## (01-12) Sr5Ni2Pd11 surface [R-3m, No. 166]
DFT (r2SCAN) results
specific surface energy: 1.14 J/m²

## (11-20) CuCrS2 surface [R3m, No. 160]
DFT (r2SCAN) results
specific surface energy: 0.76 J/m²

## (102) NiTi7N8 surface [P21/m, No. 11]
DFT (r2SCAN) results
specific surface energy: 1.34 J/m²

## (10-13) Ba5Ta4O15 surface [P-3m1, No. 164]
DFT (r2SCAN) results
specific surface energy: 0.92 J/m²